An In atom (with a share of the trapped electrons; neighbours O at 2.15, 2.16, 2.27 and 2.43 Å; nearest metal Zn at 2.94 Å; 1.88 Å from the defect) at an O vacancy (charge 0; the missing O was bonded to 1 In and 2 Zn; nearest metals Zn at 1.9 Å, In at 1.9 Å, Zn at 2.3 Å, Ga at 2.8 Å and Ga at 3.0 Å) in amorphous InGaZnO$_{4}$ was studied in r2SCAN meta-GGA (remark: a learned potential made the glass), where its increase in s-electron count within the atomic sphere relative to the same atom without the defect equals 0.14.